First-principles data

Cd₃HgZn₂Se₆ (#8), neutral missing Se atom (next to 1 Cd, 1 Hg and 2 Zn), 36-atom supercell, elemental reference states / PBEsol / formation energy: 1.87 eV
YInN₂ (#47) / EV93 / mean electron effective mass: 0.17 m_e
V₄MnAl (#123), (110) surface, t_film = 8.4 Å / HSE06 / density of states within about 0.2 eV of the Fermi level: 0.719 states/eV per atom
Y₂Fe₃Al (#194) / HSE06 (remark: doubtful: it includes the strain energy of another functional's geometry) / formation energy: -0.07 eV/atom
La₂Cu₃Pd₃Al (#1) / r2SCAN / density of states within about 0.4 eV of the Fermi level: 0.455 states/eV per atom
ordered KTe₀.₅S₁.₅ (#14), Sb at the Te position, site fraction 1/4 / GAM / substitution energy: 0.14 eV
MoRuGe, film, in (11-20) orientation,, about 8 Å thick, orientation given in the ordered crystal's axes, with cobalt in place of the outermost ruthenium / HSE06 / density of states within about 0.2 eV of the Fermi level: 0.311 states/eV per atom
SrSc2FeO6 (R-3) / HSE06 / density of states within about 0.4 eV of the Fermi level: 0.270 states/eV per atom / spin polarisation near the Fermi level: 100 % / largest spin moment on one atom: 3.708 μB
Ti6CrGa5 (Immm), (001) surface, 12.0 Å film / PBEsol / surface energy: 1.72 J/m2
Y4CuZn2Ga (R-3m), (11-20) surface, 7.4 Å film / HSE03 / density of states within about 0.2 eV of the Fermi level: 0.743 states/eV per atom
Zn₃Ga₃Al (#148), neutral Zn-on-Ga antisite, 28-atom supercell, elemental reference states / HSE06 (remark: doubtful: it includes the strain energy of another functional's geometry) / formation energy: 0.01 eV
Mn2FeAl3 (P4/mmm), (101) surface, 10.8 Å film / PBEsol / density of states within about 0.2 eV of the Fermi level: 0.842 states/eV per atom / spin polarisation near the Fermi level: -46.51 % / largest spin moment on one atom: 3.435 μB
monoclinic TbHO₂ / HSE06 / computed band gap: 4.47 eV
Rb₂VCl₃F (#71), (100) surface, t_film = 10.5 Å / PBEsol (remark: not the ground state) / computed band gap: 0.00 eV
TiTaC₂ (#123), neutral missing Ti atom, 32-atom supercell, elemental reference states / rev-vdW-DF2 (remark: doubtful: it includes the strain energy of another functional's geometry) / formation energy: 6.56 eV
VPt₂SSe₅ (#8), 2D sheet, 1-layer / MVS (remark: doubtful) / ionization energy: 5.67 eV